First-principles data

- Na$_{2}$HgMnCl$_{6}$ [R3, #146]: r2SCAN (remark: doubtful) hole mass (harmonic mean over directions) 1.214 m_e
- HgMg7S6Se2 [P3m1]: PBEsol+D3(BJ) (remark: doubtful: it includes the strain energy of another functional's geometry) energy of formation -1.25 eV/atom
- V$_{3}$Al$_{2}$C$_{2}$N$_{3}$ [R3m, #160], (10$\bar{1}$0)-plane biaxial strain: -3%, cell clamped out of plane: r2SCAN density of states within about 0.2 eV of the Fermi level 0.347 states/eV per atom, energy relative to the unstrained cell 39.31 meV/atom, mean in-plane stress, positive in tension -25.64 GPa
- CaNb$_{2}$In$_{4}$ [I4/mmm, #139]: PET-OMat-S (machine-learned potential) volume 22.7 Å³/atom
- C4H12Si [Pnma], at 8 GPa: HSE06+D3 theoretical smallest direct gap 7.891 eV
- MgAl$_{2}$SnO$_{6}$ [P$\bar{3}$m1, #164]: r2SCAN+D3(BJ) volume 11.0 Å³/atom
- ZnFeIr$_{2}$ [Fm$\bar{3}$m, #225]: PET-OMat-S (machine-learned potential) shear modulus (Hill average) 96.01 GPa, Young's modulus (Hill average) 253.7 GPa, elastic constant C11 319.6 GPa, elastic constant C12 194.5 GPa, elastic constant C44 128.0 GPa, Poisson's ratio (Hill average) 0.321
- Ta$_{4}$W [I4/m, #87]: PBEsol theoretical band gap 0.00 eV
- C$_{4}$Cl$_{6}$ [C2/m, #12], pressurized to 1.5 GPa: PET-MAD-S 1.6+D3(BJ) (machine-learned potential) volume 20.5 Å³/atom
- Mg$_{3}$Nb$_{6}$O$_{11}$ [P$\bar{3}$m1, #164], (10$\bar{1}$0)-plane biaxial strain: +1.5%, cell clamped out of plane: LC-ωPBE theoretical smallest direct gap 6.754 eV
- BAl3As2P2 [Pm]: GFN1-xTB (tight binding) elastic Debye temperature 415.8 K
- NiAgPt$_{5}$ [R3m, #160]: PET-OMat-S (machine-learned potential) bulk modulus 203 GPa
- Pb$_{2}$HgS$_{2}$Te [Cm, #8]: r2SCAN (remark: without LO-TO splitting) top optical phonon 258 cm-1
- La$_{2}$Pd$_{4}$Pt$_{2}$Al [C2/m, #12], uniaxial strain ∥ [001]: +3.6%: HSE06 theoretical band gap 0.00 eV
- tetragonal CaTiO$_{3}$ [I4/mcm, #140], +2.25% [100]/[001] shear strain: PET-MAD-S 1.6 (machine-learned potential) energy relative to the unstrained cell -2.763 meV/atom, shear stress 1.964 GPa
- C$_{4}$H$_{8}$N$_{10}$O$_{8}$ [P$\bar{1}$, #2]: TASK (remark: doubtful) mean electron mass 5.11 m_e